| Crystal | Space group | System | Theory | Remark | Result |
|---|---|---|---|---|---|
| Sn4S7O | P1 | - | DFT (PBEsol) | - | bulk modulus K 13 GPa |
| SrPbO3 (strontium plumbate) | R-3 | - | r2SCAN meta-GGA | doubtful | hole effective mass (harmonic mean over directions) 2.201 m_0 |
| Ta5Fe | P4/mmm | - | DFT (PBEsol) | - | magnetic moment 0.1 Bohr magnetons per atom |
| Ti2InN | R3m | - | OFR2 | - | volume 14 Å³/atom |
| LaCuAlSi2 | I4mm | - | BLYP | - | formation energy per atom -0.3 eV/atom |
| ScAlO3 (scandium aluminate) | P2_1/m | +1.5% (100) biaxial strain | rigid-ion Morse (force field) | - | E_strain 4.056 meV atom⁻¹; average in-plane stress (σ_xx + σ_yy)/2 (tensile > 0) 3.685 GPa |
| MgGa2SnN4 | I-42m | - | r2SCAN meta-GGA | - | hole effective mass (harmonic mean over directions) 0.420 m_0; polycrystalline shear modulus in the Voigt-Reuss-Hill approximation 83.62 GPa; aggregate Young's modulus Y (VRH) 214.2 GPa; c11 219.0 GPa; c12 132.6 GPa |
| PbCaS2 | R-3m | - | r²SCAN+rVV10+SOC | - | hole effective mass (harmonic mean over directions) 0.313 m_0 |
| KNaAg2C4N4 | P2/m | - | DFT (PBEsol) | - | maximum zone-centre phonon frequency ω_max of the modelled cell 2174 cm⁻¹; mixing enthalpy with respect to R-3m NaAgC2N2 and R-3m KAgC2N2 6.511 meV atom⁻¹ |
| AuSnSb | F-43m | - | DFT-LDA | - | volume 25 Å³/atom |
| Ga4AlP2BiSb2 | Cm | - | DFT-LDA | - | calculated energy gap 0.0 eV |
| PdNi2ZnCd2 | I4mm | - | HSE06 hybrid DFT | - | calculated energy gap 0.0 eV |
| MoCu2 | P6/mmm | - | r2SCAN meta-GGA | - | min. optical phonon freq. at Γ (imag. as negative) 76.33 cm⁻¹ |
| La2C | P-3m1 | - | HSE03+SOC | - | D(E) averaged from about 0.2 eV below to about 0.2 eV above E_F 0.604 states/eV per atom; avg. Fermi velocity v_F 3.870 10⁵ m/s |
| ZrSi2C3 | Imm2 | +1.5% [010] uniaxial strain | vdW-DF | - | volume 13 Å³/atom |
| SnSi5C6 | P-4m2 | - | DFT (PBEsol) | doubtful: two programs disagree under PBEsol | conduction-band effective mass 0.36 m_0 |